Crystal, Symmetry, Case, Method, Remark, Work function [eV]
(110)-oriented Sc5PtIn4 surface, P4/mmm, 9.2 Å film, SG4, -, 3.64
(0001)-oriented Nb4W3 surface, R-3m, 13.0 Å film, r²SCAN, -, 4.15
(010)-oriented NbNiGe surface, Pnma, 3.7 Å film, GGA-PBEsol, -, 4.49
(001)-oriented Ti2Sn surface, I4/mmm, 18.0 Å film, GGA-PBEsol, -, 3.66
(001)-oriented CaMgIn surface, Pnma, 13.1 Å film, AM05, -, 2.40
(110)-oriented TiNiAg surface, I4mm, 6.7 Å film, GGA-PBEsol, -, 4.51
Nb2In5, -, "thin (100)-oriented layer, about 10 Å thick, with Zn for the outermost In", GGA-PBEsol, -, 4.21
(110)-oriented Y3Au2Zn surface, P4/mmm, 12.6 Å film, r2SCAN+SOC, -, 3.43
Ca3PtAl3Sn2, -, "thin (10-10)-oriented layer, about 12 Å thick (on the ordered crystal's own axes), with Sr for the outermost Ca", r²SCAN, -, 2.81
(010)-oriented SrAg2InGa surface, Imm2, 8.9 Å film, HSE, -, 3.44
ZrMnGe, -, "thin (001)-oriented layer, about 14 Å thick (on the ordered crystal's own axes), with Ta for the outermost Zr", r²SCAN, doubtful, 3.71
SnZn2Sb2, I4cm, "(100) surface, 4.2 Å film", GGA-PBEsol, -, 4.35
(110)-oriented Sr4Mg3Zn2 surface, C2/m, 17.0 Å film, HSE, -, 2.60
Co3Cu, -, "(11-20) film, about 7 Å thick ({110} on the underlying cubic axes), with Pt for the outermost Cu", AM05, -, 4.24
(100)-oriented Al4Si surface, I4/m, 12.5 Å film, HSE, -, 4.17
(110)-oriented TiTa4Mo5 surface, P4/mmm, 4.5 Å film, HSE, -, 4.64